Calculated properties

compound, symmetry, case, theory, remark, result
Cu3Fe2MgO8, C2/m, "temperature: 300, grain: 20", r2SCAN+U, without scattering by electrons or spins, "phonon thermal conductivity κph in the direction where it is highest, from the Boltzmann equation with r2SCAN+U at 300 K 17.97 W/(m K); κl,avg (300 K, isotopically pure, BTE, r²SCAN+U) 16.52 W/(m K); BTE-calculated LTC along the a axis at 300 K using r2SCAN+U 13.83 W/(m K); b-axis lattice thermal conductivity κl at T = 300 K from Boltzmann transport theory at the r²SCAN+U level 17.59 W/(m K); lattice thermal conductivity along the c axis at 300 K (BTE, r2SCAN+U) 17.41 W/(m K)"
Ba8BrP5, I-4, -, Boltzmann equation in r2SCAN+rVV10, -, "relative coherence contribution to the lattice thermal conductivity at 300 K (dispersion-corrected r2SCAN) 13.75 %; r2SCAN Boltzmann-transport lattice thermal conductivity anisotropy (highest/lowest direction) at 300 K 1.03; κ_lat along the lowest-conductivity axis (T = 300 K, BTE, r²SCAN) 1.20 W/(m K); mean relative phonon linewidth at 300 K (dispersion-corrected r2SCAN) 2.9 %; average lattice thermal conductivity at 300 K from the Boltzmann transport equation with r2SCAN 1.21 W/(m K)"
CuGaO3SSr2, P4/nmm, -, "an independent-particle absorption spectrum (r2SCAN, shifted to HSE06's gap)", -, IPA birefringence Δn(0) in the static limit 0.000; long-wavelength refractive index (IPA) 2.16; independent-particle electronic dielectric constant 4.66; calculated absorption onset relative to the band gap 0.16 eV
B4O7Pb, Pmn21, -, DFT (r2SCAN), -, "lattice thermal conductivity along the most conductive direction at 300 K (BTE, r2SCAN) 10.58 W/(m K)"